Crystal; Space group; Method; Remark; Electron effective mass m* [m_e]
Ga4S4TeSe; Imm2; SOGGA; -; 0.44
cubic Li4HF3; Pm-3m, no. 221; PBEsol+D3(BJ); -; 1.27
trigonal CsPtO6I; P312, no. 149; r2SCAN+D3(BJ)-ATM; -; 1.56
cubic Rb3GaH6; Fm-3m, no. 225; TASK; -; 0.38
cubic TaIrSi; F-43m, no. 216; r²SCAN; -; 0.27
orthorhombic SrZn2O3; Immm, no. 71; GGA-PBEsol; -; 0.27
rhombohedral NaGeAs; R3m, no. 160; MS1; -; 0.26
trigonal Cs3H2F; P-3m1, no. 164; r2SCAN+D3(BJ)+SOC; doubtful; 0.58
tetragonal FrTl2NbSe4; I-42m, no. 121; r²SCAN; doubtful; 1.12
trigonal B6P2AsSb3; P3m1, no. 156; HISS; -; 0.36
trigonal In3Ga3P4As2; P3m1, no. 156; r²SCAN; -; 0.19
BaSrSn2S4; P2/m; HSE; -; 0.29
ZnSiPSb; Cc; GGA-PBEsol; -; 0.37
monoclinic CaTaVO6; Cm, no. 8; AM05+U; doubtful; 4.66
chalcopyrite ZnSiN2; -; TPSS; -; 0.31
monoclinic Mg3CdHg2Se6; C2/m, no. 12; HLE17; -; 0.20
orthorhombic CsMg2Cd2As3; Pmmm, no. 47; r²SCAN; -; 0.13
Na2KPS4; I-42m; HSE; -; 0.67
rhombohedral B2Ga2Al3As7; R3m, no. 160; r²SCAN; -; 0.11
CsVOBr4; C2; r2SCAN+D3(BJ)-ATM; doubtful; 3.33
monoclinic SrCa5S2Se4; C2/m, no. 12; rev-vdW-DF2; doubtful; 0.40
tetragonal Rb2NbO3F; I4mm, no. 107; DFT-LDA; doubtful; 0.42
tetragonal FrNa2TaO4; I-42m, no. 121; GGA-PBEsol; -; 0.48
BeGePAs; Cc; DFT-LDA; -; 0.32
monoclinic Ag2AuGaF6; C2/m, no. 12; GGA-PBEsol; doubtful: two programs disagree under PBEsol; 1.06
trigonal Ti2Si3C5; P3m1, no. 156; r²SCAN; -; 0.67
monoclinic K2InBr5; C2, no. 5; rMS-RPBEl; -; 0.81
Ba2MgAs2; Cmc21; r²SCAN; -; 0.43
orthorhombic Al4P2AsSb; Amm2, no. 38; r2SCAN+D3(BJ); -; 0.28
orthorhombic Ga5P4As; Imm2, no. 44; PBEsol+D3(BJ); doubtful; 0.34
Mg2HgZn3Se6; P3m1; HSE; -; 0.13
trigonal Ag2LiRhH6; P-3m1, no. 164; DFT-LDA; -; 0.47